- orthorhombic VW<sub>3</sub>N<sub>4</sub> (vanadium tungsten nitride) (space group No. 25), Bi substitutional on W (site 1 of 3), 1 in 12: LDA density of electronic states g(E) within roughly 0.4 eV on either side of the Fermi level 0.471 states/eV per atom
- Sc4AuGa3 (space group P4/mmm): SevenNet-l3i5 (machine-learned potential) softest optical mode frequency at q = 0 (negative if unstable) 47.84 cm^-1
- tetragonal NaMg<sub>2</sub>AlS<sub>4</sub> (sodium magnesium aluminum sulfide) (space group No. 121): r²SCAN stiffness matrix element C44 30.25 GPa, VRH Poisson's ratio 0.352, aggregate compressional wave velocity V<sub>P</sub> 5.929 km/s, v<sub>t</sub> (polycrystal) 2.831 km/s, Debye temperature from elastic constants 334.7 K
- Ta4Rh5In (space group P4/mmm): r2SCAN+rVV10+SOC density of electronic states g(E) within roughly 0.2 eV on either side of the Fermi level 0.695 states/eV per atom
- monoclinic PdTa<sub>2</sub>Te<sub>6</sub> (palladium tantalum telluride) (space group No. 12), neutral Pd-on-Te antisite (site 3 of 3), 27-atom cell: rVV10 density of electronic states g(E) within roughly 0.4 eV on either side of the Fermi level 0.371 states/eV per atom
- Ba4Ni (space group Fdd2), neutral Ba interstitial, 30-atom cell: PBEsol density of electronic states g(E) within roughly 0.4 eV on either side of the Fermi level 1.078 states/eV per atom
- orthorhombic Zr<sub>3</sub>CoGe<sub>2</sub> (zirconium cobalt germanide) (space group No. 62), (1 0 0) facet, 16.0 Å film: r²SCAN mean distance to the closest neighbouring atom 2.525 angstrom, distance between the top and bottom atomic planes of the slab 15.74 angstrom, minimum distance between any two atoms 2.360 angstrom
- tetragonal La-Sc-Pt-Ga compound La<sub>2</sub>ScPt<sub>4</sub>Ga<sub>3</sub> (space group No. 115), neutral vacant Pt site (site 3 of 3), 30-atom cell, from the pure elements: r²SCAN energy of formation 2.96 eV
- orthorhombic Ti-Nb-Mo compound TiNb<sub>2</sub>Mo<sub>3</sub> (space group No. 35), (0 1 0) facet, 9.0 Å film: LDA density of electronic states g(E) within roughly 0.2 eV on either side of the Fermi level 1.179 states/eV per atom
- La2SnO (space group P4/nmm): PBEsol calculated band gap 0.00 eV
- barite-type KBF<sub>4</sub>, (1 0 0) facet, 13.0 Å film: rev-vdW-DF2 electron affinity (EA) 1.11 eV
- hexagonal Hf-Pt-Al compound HfPtAl (space group No. 190), neutral vacant Al site, 36-atom cell, from the pure elements: MACE-MPA-0 (machine-learned potential) energy of formation 2.26 eV
- trigonal ordered InP<sub>0.375</sub>As<sub>0.625</sub> (space group No. 156), Al substitutional on In (site 3 of 8), 1 in 24: SevenNet-0 (machine-learned potential) energy of substitution -0.61 eV
- rhombohedral BaSrRhGe (barium strontium rhodium germanide) (space group No. 160): r²SCAN density of electronic states g(E) within roughly 0.4 eV on either side of the Fermi level 0.890 states/eV per atom
- gamma-Nb<sub>4</sub>N<sub>3</sub>, Ce substitutional on Nb (4-fold site), 12.5% Ce: r2SCAN+SOC density of electronic states g(E) within roughly 0.4 eV on either side of the Fermi level 0.557 states/eV per atom
- MgIr2In (space group Fm-3m), neutral Mg-on-In antisite, 32-atom cell: BEEF-vdW density of electronic states g(E) within roughly 0.4 eV on either side of the Fermi level 0.444 states/eV per atom
- tetragonal La-Ni-In compound La<sub>2</sub>NiIn<sub>10</sub> (space group No. 139): vdW-DF-cx (remark: doubtful) density of electronic states g(E) within roughly 0.4 eV on either side of the Fermi level 0.490 states/eV per atom
- monoclinic PtZrSSe<sub>3</sub> (space group No. 6): HSE06+D3(BJ) calculated width of the largest electronic gap close to E<sub>F</sub> 0.786 eV, calculated energy gap between occupied and unoccupied states 0.786 eV
- monoclinic Sr<sub>2</sub>ScZrO<sub>6</sub> (strontium scandium zirconium oxide) (space group No. 14), (0 1 0) facet, 11.6 Å film: r²SCAN density of electronic states g(E) within roughly 0.2 eV on either side of the Fermi level 0.974 states/eV per atom
- rhombohedral HfTa<sub>2</sub>MoC<sub>3</sub> (hafnium tantalum molybdenum carbide) (space group No. 160), (11-20) facet, 4.7 Å film: SevenNet-l3i5 (machine-learned potential) surface energy per unit area 2.62 J m⁻²
- tetragonal Lu-Sc-Ni-Ga compound LuSc<sub>3</sub>Ni<sub>2</sub>Ga<sub>2</sub> (space group No. 107): r²SCAN mean atomic volume 17.8 Å³/atom
- tetragonal Cu<sub>8</sub>Ge (copper germanide) (space group No. 139): r²SCAN density of electronic states g(E) within roughly 0.2 eV on either side of the Fermi level 0.274 states/eV per atom
- Sc3O (space group P6322), neutral N interstitial, 24-atom cell: r²SCAN density of electronic states g(E) within roughly 0.4 eV on either side of the Fermi level 1.044 states/eV per atom
- tetragonal Cu<sub>4</sub>MnTe<sub>4</sub> (copper manganese telluride) (space group No. 121), Fe substitutional on Mn, 1 in 4: r²SCAN density of electronic states g(E) within roughly 0.4 eV on either side of the Fermi level 0.444 states/eV per atom, DOS spin polarization near E<sub>F</sub> 29.59 %, net magnetic moment of the simulation cell (spin only) 14.14 μ_B, largest local magnetic moment (spin contribution) 4.104 μ_B